transition-state theory on HSE06-D3(BJ)//r2SCAN+rVV10 run on amorphous SiO2 surface bearing 4.1 OH groups per nm², bis(ethylcyclopentadienyl)ruthenium adsorbed on a full inhibitor layer of bis(dimethylamino)dimethylsilane (bound by SiMe2(NMe2)2 + H* → SiC4H12N* + C2H7N; 2.1 per nm²), less one molecule per cell,, 1.45 nm² periodic slab, gas held at 10 Pa (remark: not checked against measurements; one patch of a glass that a learned potential made; the reference layer relaxed to a lower form; the slab has a lower form; with estimated vibrations) finished: common logarithm of the fraction of sites occupied by the intact molecule at equilibrium at 250 °C, disregarding reactions = -5.2
transition-state theory on rev-vdW-DF2//r2SCAN+rVV10 run on bare Ru(0001), reaction [C4H7O]* + Hf(MeCp)2Me(OMe) → Me* + [C4H7O]Hf(MeCp)2(OMe)* (Hf(MeCp)2Me(OMe) = methoxo(methyl)bis(methylcyclopentadienyl)hafnium) at a full inhibitor layer of butanal (bound by butanal → C4H7O* + ½ H2; 3.8 per nm²), less one molecule per cell,, 1.57 nm² cell, gas at 10 Pa (remark: not checked against measurements; an unconfirmed saddle; the product can fall back, so it assumes a further step that takes 1 s; with estimated vibrations) finished: base-10 logarithm of the per-site net rate in s⁻¹ at 150 °C, assuming no competing reactions = -2.1, base-10 logarithm of the per-site net rate in s⁻¹ at 250 °C, assuming no competing reactions = -3.6, base-10 logarithm of the per-site net rate in s⁻¹ at 350 °C, assuming no competing reactions = -5.8
scalar-relativistic Hartree-Fock run on C + Hf system (two neutral atoms in free space), b = 0 trajectory on the lowest electronic state found, as a function of relative translational energy (remark: not checked against measurements; lacks spin-orbit coupling, which matters here) finished: distance of closest approach at 1 eV = 1.491 Å, distance of closest approach at 3 eV = 1.412 Å, distance of closest approach at 10 eV = 1.254 Å, distance of closest approach at 30 eV = 1.062 Å, distance of closest approach at 100 eV = 0.838 Å
CCSD(T)//PBE0-D3(BJ) run on the gas-phase reaction Ti(MeCp)(NMe2)3 → Ti(MeCp)(NMe2)2 + NMe2 (remark: not checked against measurements) finished: BDE_298 = 298.6 kJ/mol
r2SCAN+rVV10 run on Cd adatom on free-standing bicrystalline graphene with a pentagon-heptagon tilt boundary, θ = 21.8° (remark: this method missed its lab check) finished: binding energy at the most stable site, relative to the free atom (positive = bound) = 0.18 eV, energy at the top of the pass-through barrier, relative to the atom far from the sheet = 9.52 eV, ΔE at the most stable site vs. bulk Cd = 1.15 eV, transition-state energy of through-layer migration, bulk cadmium as reference = 10.85 eV, energy at the global minimum site vs. adatom on the pristine sheet = 0.00 eV, energy at the through-sheet saddle point with respect to an adatom on the defect-free sheet = 9.70 eV
r²SCAN run on Cu (space group Fm-3m, cubic), Li diffusion by exchange with a vacancy, replacing copper, with a copper-site vacancy as its partner (remark: this method missed its lab check on differences between solutes) finished: Q with thermal equilibrium vacancies = 1.89 eV, activation energy for diffusion with a frozen-in vacancy concentration = 0.73 eV
ωB97M-V//r2SCAN+rVV10 run on amorphous Al2O3 surface bearing 7.2 OH groups per nm², reaction O-H* + Si(nBu)(OH)3 → O-Si(nBu)(OH)2* + H2O (Si(nBu)(OH)3 = butyltrihydroxysilane), A = 1.11 nm² per cell (remark: not checked against measurements; one patch of a glass that a learned potential made; the slab has a lower form) finished: reaction energy before product desorption, relative to the separated reactants = -1.50 eV, net reaction energy with reactants and products at infinite separation = -0.82 eV, energy required to desorb the gaseous product = 0.68 eV
r2SCAN+rVV10 run on unsupported 6-cation-layer (010) slab cleaved from ferroelectric o-HfO2 (Pca21), polar along c, each face carrying 2 × 2 F in place of 2 O per 26 Å² (remark: not checked against measurements) finished: average bond length in cation layer 1 from the surface (averaged over both surfaces) = 2.094 Å, average bond length in cation layer 2 from the surface (averaged over both surfaces) = 2.128 Å, average bond length in cation layer 3 from the surface (averaged over both surfaces) = 2.125 Å